Calculated properties

Q: What does PBE give for monoclinic As₂Ga₃InSb₂ (space group Pm) (applied [001]–[010] shear of +1.12%)?
A: The average nearest-neighbor distance ⟨d_NN⟩ is 2.590 Å, the minimum first-shell distance around Ga is 2.532 Å and the distance from Ga to its farthest first-shell neighbor is 2.714 Å.